Computed values

[DFT-LDA] strontium digermanide(11-20) surface (space group R-3m, #166), 4.1-Å-thick slab: electron work function = 3.45 eV
[AM05] Zr2ZnAl, film, in (100) orientation,, thickness ≈ 11 Å, indexed as {110} in the underlying tetragonal cell: electron work function = 3.25 eV